bare Ru(0001) surface, reaction Hf(NO3)4 → HfN4O12* (with its ring open) at a full inhibitor layer of butanethiol (bound by BuSH → C4H9S* + ½ H2; 5.7 per nm²), less one molecule per cell,, surface cell area 1.57 nm², p = 10 Pa; transition-state theory on optB88-vdW//r²SCAN+rVV10 (remark: not checked against measurements; from a constrained structure, not a true saddle; the inhibitors move aside, over an unknown barrier; the top may be a constrained point on the way into the layer; with estimated vibrations); lg(k$_{rev}$/s⁻¹), T = 250 °C 2.5
α-cristobalite SiO2(101) with 4.9 single silanols per nm², reaction O-H* + HfCp(NMe2)3 → O-Hf(C5H5)(NMe2)2* + HNMe2 (HfCp(NMe2)3 = (cyclopentadienyl)tris(dimethylamido)hafnium), 1.63 nm² cell, gas at 10 Pa; transition-state theory on ωB97M-V//r²SCAN+rVV10 (remark: r2SCAN+rVV10 missed its lab check on sticking probabilities; a lower path may exist); Arrhenius parameter E$_{a}$ for the rate constant from the adsorbed state at 250 °C 0.10 eV; base-10 logarithm of the unimolecular rate constant from the adsorbed state in s⁻¹ at 250 °C 11.8; lg(k$_{rev}$/s⁻¹), T = 250 °C 3.0; log10 of the reaction probability at 250 °C 0.0
amorphous WO3 with 4.1 OH per nm² (a model of tungsten's native oxide), carrying the product of O-H* + Ru(dmbd)(CO)3 → O-Ru(CO)3(dmbd·H)*, reaction Ru(CO)3(dmbd·H)* + H2 → RuH(CO)3* + dmbd·H2, 1.46 nm² supercell; optB88-vdW//r²SCAN+rVV10 (remark: not checked against measurements; a higher saddle may lie on the way; one patch of a glass that a learned potential made); activation barrier from the adsorbed state 1.21 eV; ΔE‡ relative to the separated reactants 1.06 eV
amorphous HfO$_{2}$ surface bearing 6.7 OH groups per nm², reaction [C6H5FN]* + HfCl4 → Cl* + [C6H5FN]HfCl3 at a full inhibitor layer of FC6H4NH2 (bound by FC6H4NH2 + OH* → C6H5NF* + H2O; 3.3 per nm²), less one molecule per cell,, surface cell area 1.19 nm², p = 10 Pa; transition-state theory on rev-vdW-DF2//r²SCAN+rVV10 (remark: not checked against measurements; from a constrained structure, not a true saddle; in the adsorbed product the ligand only bridges to the surface; one patch of a glass that a learned potential made; with estimated vibrations); lg(r$_{net}$ / s⁻¹) per site, competing pathways excluded, T = 150 °C -6.8; lg(r$_{net}$ / s⁻¹) per site, competing pathways excluded, T = 250 °C -1.8; lg(r$_{net}$ / s⁻¹) per site, competing pathways excluded, T = 350 °C 1.5
bare TiN(100) slab, reaction Ru(tmm)(CO)3 → Ru(tmm)(CO)2* + CO* (Ru(tmm)(CO)3 = tricarbonyl(trimethylenemethane)ruthenium) at a full inhibitor layer of pentanenitrile (bound by BuCN → C5H8N* + ½ H2; 2.8 per nm²), surface cell area 1.78 nm², p = 10 Pa; transition-state theory on rev-vdW-DF2//r²SCAN+rVV10 (remark: not checked against measurements; from a constrained structure, not a true saddle; with estimated vibrations); lg(k$_{rev}$/s⁻¹), T = 250 °C 3.5
bare W(110) surface, reaction Y(MeCp)3 → C18H20Y* + H* (by C-H scission; Y(MeCp)3 = tris(methylcyclopentadienyl)yttrium) at a full inhibitor layer of (dimethylamino)trimethylsilane (bound by SiMe3(NMe2) → SiC5H14N* + ½ H2; 2.0 per nm²), surface cell area 1.48 nm², p = 10 Pa; transition-state theory on r²SCAN+rVV10 (remark: not checked against measurements; assumes that the H is carried off; the inhibitors move aside, over an unknown barrier; with estimated vibrations); lg(r$_{net}$ / s⁻¹) per site, competing pathways excluded, T = 150 °C -6.2; lg(r$_{net}$ / s⁻¹) per site, competing pathways excluded, T = 250 °C -5.6; lg(r$_{net}$ / s⁻¹) per site, competing pathways excluded, T = 350 °C -5.1
bare Cu(100) surface, reaction MoCl5 → MoCl4* + Cl* at a full inhibitor layer of (dimethylamino)trimethylsilane (bound by SiMe3(NMe2) → SiC5H14N* + ½ H2; 2.0 per nm²), less one molecule per cell,, surface cell area 1.01 nm², p = 10 Pa; transition-state theory on optB88-vdW//r²SCAN+rVV10 (remark: not checked against measurements; the product can fall back, so it assumes a further step that takes 1 s; with estimated vibrations); lg(r$_{net}$ / s⁻¹) per site, competing pathways excluded, T = 250 °C -1.0; lg(r$_{net}$ / s⁻¹) per site, competing pathways excluded, T = 400 °C -0.6; lg(r$_{net}$ / s⁻¹) per site, competing pathways excluded, T = 550 °C -0.4
amorphous Al$_{2}$O$_{3}$ surface bearing 7.2 OH groups per nm², reaction O-H* + MoCl5 → O-MoCl4* + HCl at a full inhibitor layer of octylphosphonic acid (bound by OctPO3H2 → OctPO3H2*; 4.5 per nm²), less one molecule per cell,, surface cell area 1.11 nm², p = 10 Pa; transition-state theory on r²SCAN+rVV10 (remark: not checked against measurements; a product has no bond to the surface, and might desorb; a surface atom is drawn up, over an unknown barrier; from a constrained structure, not a true saddle; one patch of a glass that a learned potential made; the reference layer relaxed to a lower form; the slab has a lower form; the true top may be higher; with estimated vibrations); lg(r$_{net}$ / s⁻¹) per site, competing pathways excluded, T = 250 °C -4.3; lg(r$_{net}$ / s⁻¹) per site, competing pathways excluded, T = 400 °C -3.9; lg(r$_{net}$ / s⁻¹) per site, competing pathways excluded, T = 550 °C -3.6
amorphous Si3N4 with 4.3 NH2 and 4.3 NH per nm², reaction [C8H18O3P]* + Mo(CO)6 → [C8H18O3P]Mo(CO)5* + CO at a full inhibitor layer of octylphosphonic acid (bound by OctPO3H2 + NH2* → PC8H18O3* + NH3; 4.3 per nm²), 1.16 nm² cell; optB88-vdW//r²SCAN+rVV10 (remark: not checked against measurements; from a constrained structure, not a true saddle; its edge-sharing tetrahedra may be unusually reactive; one patch of a glass that a learned potential made; the slab has a lower form); ΔE‡ relative to the separated reactants 3.94 eV; activation barrier from the adsorbed state 4.57 eV
hydroxylated m-ZrO$_{2}$(-111) with 4.5 bridging OH/nm², reaction Ru(acac)2(CO)2 → Ru(acac)(CO)2* + acac* (Ru(acac)2(CO)2 = bis(acetylacetonato)dicarbonylruthenium), 1.33 nm² supercell; optB88-vdW//r²SCAN+rVV10 (remark: not checked against measurements); adsorbed-product state energy with respect to the isolated reactants (with annealing of the surface) -2.11 eV
non-crystalline RuO$_{2}$ skin on Ru(0001) carrying 3.8 OH groups per nm² (native oxide of ruthenium, modelled), reaction C4H12NOSi* + H* → C4H13NOSi at a full inhibitor layer of bis(dimethylamino)dimethylsilane (bound by SiMe2(NMe2)2 + H* → SiC4H12N* + C2H7N; 1.9 per nm²), 1.57 nm² supercell; r²SCAN+rVV10 (remark: this method missed its lab check on layers' densities and losses; one patch of a glass that a learned potential made); activation barrier 0.35 eV; ΔE$_{rxn}$ to the adsorbed products 0.22 eV; reaction energy with products at infinite separation 2.23 eV; by-product desorption energy 2.02 eV
Si0.5Ge0.5(100)-(2×1), with one H on each dimer atom, reaction Ge-H* + MoOCl4 → Ge-Cl* + MoHOCl3, 1.22 nm² cell; HSE06-D3(BJ)//r²SCAN+rVV10 with a ωB97M-V cluster correction (remark: r2SCAN+rVV10 missed its lab check on barriers; one random arrangement of the alloy); ΔE‡ relative to the separated reactants -0.13 eV
amorphous MoO$_{3}$ slab with a surface OH density of 4.1 per nm², modeling the native oxide on molybdenum, reaction Hf(NMe2)4 → Hf(NMe2)3* + NMe2* (Hf(NMe2)4 = tetrakis(dimethylamido)hafnium) at a full inhibitor layer of 3-hexyne (bound by hexyne + H* → C6H11*; 2.7 per nm²), less one molecule per cell,, 1.46 nm² supercell; r²SCAN+rVV10 (remark: not checked against measurements; a surface atom is drawn up, over an unknown barrier; one patch of a glass that a learned potential made); ΔE, separated reactants → adsorbed products -1.74 eV
hydroxylated hexagonal La2O3(0001), with 10.0 OH per nm², reaction O-H* + Hf(NMe2)4 → O-Hf(NMe2)3* + HNMe2 (Hf(NMe2)4 = tetrakis(dimethylamido)hafnium) at a full inhibitor layer of butanethiol (bound by BuSH + OH* → C4H9S* + H2O; 5.8 per nm²), 1.20 nm² cell, gas at 10 Pa; transition-state theory on ωB97M-V//r²SCAN+rVV10 (remark: not checked against measurements; from a constrained structure, not a true saddle; the final products' energy is unknown; the slab has a lower form; the surface has many forms, and lower ones may exist; with estimated vibrations); lg(r$_{net}$ / s⁻¹) per site, competing pathways excluded, T = 150 °C -127.9; lg(r$_{net}$ / s⁻¹) per site, competing pathways excluded, T = 250 °C -104.9; lg(r$_{net}$ / s⁻¹) per site, competing pathways excluded, T = 350 °C -89.4